Computed values

r2SCAN+rVV10 shifted to the HSE06 gap run on Cs2NaTlAs2 [Ibam] finished: refractive index in the long-wavelength limit = 2.91, optical dielectric constant = 8.46, index of refraction at 589 nm = 3.65, long-wavelength birefringence = 0.265, double refraction for 589 nm light = 0.402, direct absorption onset at α = 1 μm⁻¹ = 1.34 eV
r2SCAN+U run on Cs4Fe2O5 [C2/c] finished: electron effective mass m_e* at 3° to [101] = 0.86 m_e, conduction-band effective mass along the [10−1] axis = 1.3 m_e, m_e* along b = 3.6 m_e